Simulation summary

Crystal; Space group; Case; Method; Remark; Result
TiGe; No. 63; -; HSE06 hybrid DFT; -; computed band gap 0.00 eV
MoTlOCl4; C2; +1.5% biaxial strain in the (100) plane, other dimensions held; r²SCAN+rVV10; -; net magnetic moment 0.14 μB per atom
FeS; No. 129; under uniaxial strain of -2% in the [100] direction; HSE06+D3(BJ); -; "density of states within about 0.2 eV of the Fermi level 0.274 states/eV per atom; mean Fermi velocity 4.933 10⁵ m/s; energy relative to the unstrained cell 1.207 meV/atom; uniaxial stress, positive in tension -0.708 GPa"
TiNb2CoIr2Al6; Cmmm; -; SevenNet-l3i5 (machine-learned potential); doubtful: it relaxed to a cell whose proportions differ from the given one's by over 8%; volume 14.9 Å³ per atom